First-principles data

N on O's site near the interface of amorphous Al2O3 on amorphous InGa3Zn2O8, 1.2 Å into the amorphous Al2O3 from interface 1, at a site bonded to 2 Al + 1 Ga; HISS (remark: one site in one model; shallow levels aren't counted; includes a wider rearrangement of the stack; a more oxidized form may be more stable; a charge that is stable in HSE06 wasn't tried in r2SCAN); stable charge with the Fermi level at the VBM of amorphous InGa3Zn2O8 5 e; stable charge with the Fermi level at the CBM of amorphous InGa3Zn2O8 -1 e